Simulation summary

[LDA] orthorhombic tungsten molybdenum telluride (WMo3Te8) in Imm2, no. 44, (010) biaxial strain, ε = -0.5% (remark: doubtful): electron effective mass = 0.46 m_0
[WC] orthorhombic ClH2LiO in Cmcm, no. 63, (100) biaxial strain, ε = +1.5%: electron effective mass = 0.46 m_0
[PBE+D3(BJ)] Hf3ZrS8 in P2/m, on the lattice of Hf3TiS8 (remark: doubtful): electron effective mass = 0.48 m_0
[PBE] Mg3Zn5O8 in Imm2, +1.5% biaxial strain in the (010) plane, other dimensions held: electron effective mass = 0.24 m_0